First-principles data

We ran PBEsol on LaTeSe2O [P4/nmm] and found that its density of states within about 0.2 eV of the Fermi level is 0.153 states/eV per atom. We ran r2SCAN on HgCd3S2Te2 [P3m1] (on the lattice of HgZn3S2Te2) and found that its calculated band gap is 0.20 eV. We ran PBEsol on the Hf-Ti-In compound Hf3TiIn [Imm2] and found that its volume is 20.5 Å³/atom. We ran r2SCAN on Mg4IrPtSi2 [P-6m2] (on the lattice of Mg4IrPtAl2) (remark: doubtful) and found that its resistivity from phonons at 300 K (along c) is 456.8 μΩ cm. When hafnium tin lead arsenide (Hf4SnPbAs6) [I-42m] (+0.8% biaxial strain in the (100) plane) is calculated with SevenNet-l3i5 (machine-learned potential), the volume is 20.5 Å³/atom. When the Zr-Ag-Au-Al compound Zr3Ag2AuAl3 [P-62m] is calculated with PBEsol, the formation energy is -0.38 eV/atom. When LuSi2NbO8 [I-4m2] is calculated with PET-OMat-S (machine-learned potential), the lowest optical phonon at the zone centre (negative if imaginary) is 129.7 cm⁻¹, the mean lattice thermal conductivity at 300 K is 11.80 W/(m K), the lattice thermal conductivity across the c axis at 300 K is 11.11 W/(m K), the lattice thermal conductivity along the c axis at 300 K is 13.17 W/(m K) and the mean lattice thermal conductivity at 300 K with a single isotope of each element is 11.82 W/(m K). We ran r2SCAN+D3(BJ)+SOC on ordered Ba0.75Ca0.25S [Cmmm] (remark: doubtful) and found that its electron effective mass is 0.45 m_e.